Computed values

Calculations on S1 Se5 Ti3 (P3m1) with PBE+D3(BJ) yield an average volume per atom of 20 Å³/atom.